Calculations on a bilayer of GaSe-type Ga2SSe (S-Ga-Ga-Se from the bottom) on GaSe-type Ga2SSe (Se-Ga-Ga-S from the bottom) sliding from AbbA BaaB to AbbA CbbC stacking (sites lettered from the bottom, anions in capitals) with optB86b-vdW (remark: not checked against measurements; sensitive to the choice of valence shells) yield an interlayer binding energy (in AbbA CbbC stacking) of 18.96 meV/Å², a barrier to interlayer sliding starting from AbbA CbbC stacking of 17.27 meV per unit cell, a sliding barrier per area (out of AbbA CbbC stacking) of 1.470 meV/Å², a sliding barrier out of AbbA BaaB stacking of 13.52 meV per unit cell and a peak interlayer shear stress (out of AbbA CbbC stacking) of 350 MPa.
Calculations on a GaS monolayer on a polar single-layer α-In2Se3 substrate (√3×√3 polar layer rotated 30° and strained to the 2×2 GaS lattice, octahedrally coordinated side toward the overlayer, polarization away from it) with rev-vdW-DF2 (remark: not checked against measurements; sensitive to the choice of valence shells) yield a layer-layer binding energy of 12.82 meV/Å^2 and an interlayer spacing d (between the facing atomic planes) of 3.340 Å.
Calculations on antiparallel bilayer GeI2 sliding from AbC AcB to AbC BaC stacking (stacking listed bottom to top, anions in uppercase) with rev-vdW-DF2 (remark: not checked against measurements; sensitive to the choice of valence shells) yield a layer-layer binding energy of 13.64 meV/Å^2, a sliding energy barrier of 16.97 meV per unit cell, an interlayer sliding barrier per unit area of 1.095 meV/Å^2 and a τ_max for interlayer sliding of 230 MPa.
With optB86b-vdW, we obtain for AbbA–BccB–CbbC–BaaB-stacked 4L InSe (stacking listed bottom to top, anions in uppercase) (remark: not checked against measurements; sensitive to the choice of valence shells) an interlayer binding energy per interface of 18.72 meV/Å^2.
With DFT-LDA, we obtain for AbbA–BccB–CbbC–BccB-stacked 4L GaS (stacking listed bottom to top, anions in uppercase) (remark: not checked against measurements; the LDA lacks long-range dispersion) an interlayer binding energy per interface of 8.46 meV/Å^2.
With rev-vdW-DF2, we obtain for MoSe2 (bottom)/MoSe2 (middle)/WSe2 (top) in AbA CaC AbA registry (stacking sequence read from the bottom up, capital letters denote anions, lattice-matched by strain) (remark: not checked against measurements; sensitive to the choice of valence shells) an interlayer binding energy per interface of 22.51 meV/Å^2.
Calculations on a SnS2 monolayer on a polar single-layer CuBiP2S6 substrate (polar layer strained into a √3×√3 on 1×1 coincidence cell at 30° rotation, its side without copper facing SnS2 and its dipole pointing the opposite way) with rev-vdW-DF2 (remark: not checked against measurements; this method probably binds layers somewhat too strongly) yield a layer-layer binding energy of 16.17 meV/Å^2.
With rev-vdW-DF2, we obtain for a WS2/MoS2/WS2 sandwich structure in the AbA/BcB/CbC configuration (bottom/middle/top) (stacking sequence read from the bottom up, capital letters denote anions, lattice-matched by strain) (remark: not checked against measurements; this method probably binds layers somewhat too strongly) an interlayer binding energy per interface of 22.72 meV/Å^2.
With rev-vdW-DF2, we obtain for a 4-layer stack of GaSe in AbbA BccB AbbA BaaB stacking (sites lettered from the bottom, anions in capitals) (remark: not checked against measurements; sensitive to the choice of valence shells) an interlayer binding energy per interface of 15.59 meV/Å^2.
With optB86b-vdW, we obtain for a bilayer of HfSSe (Se-Hf-S from the bottom) on HfSSe (S-Hf-Se from the bottom) sliding from AbC AbC to AbC BcA stacking (stacking listed bottom to top, anions in uppercase) (remark: not checked against measurements; sensitive to the choice of valence shells) an Eb (AbC AbC) of 22.63 meV/Å^2, an interlayer sliding barrier out of the AbC AbC stacking of 31.61 meV per unit cell, an areal sliding energy barrier out of AbC AbC stacking of 2.711 meV/Å^2, a sliding barrier out of AbC BcA stacking of 3.83 meV per unit cell and a theoretical interlayer shear strength, sliding out of AbC AbC stacking of 518 MPa.
With optB86b-vdW, we obtain for a parallel bilayer of CdBr2 sliding from AbC AbC to AbC BcA stacking (sites lettered from the bottom, anions in capitals) (remark: not checked against measurements; sensitive to the choice of valence shells) an Eb (AbC AbC) of 15.71 meV/Å^2, an interlayer sliding barrier out of the AbC AbC stacking of 15.03 meV per unit cell, an areal sliding energy barrier out of AbC AbC stacking of 1.103 meV/Å^2, a sliding barrier out of AbC BcA stacking of 12.96 meV per unit cell and a theoretical interlayer shear strength, sliding out of AbC AbC stacking of 235 MPa.
With optB86b-vdW, we obtain for a bilayer of GaSe-type Ga2SeTe (Se-Ga-Ga-Te from the bottom) sliding from AbbA BccB to AbbA CaaC stacking (stacking listed bottom to top, anions in uppercase) (remark: not checked against measurements; sensitive to the choice of valence shells) an interlayer binding energy (in AbbA BccB stacking) of 18.89 meV/Å², a sliding barrier (out of AbbA BccB stacking) of 21.00 meV per unit cell, a sliding barrier per area (out of AbbA BccB stacking) of 1.566 meV/Å², a sliding barrier (out of AbbA CaaC stacking) of 13.92 meV per unit cell and a peak interlayer shear stress (out of AbbA BccB stacking) of 333 MPa.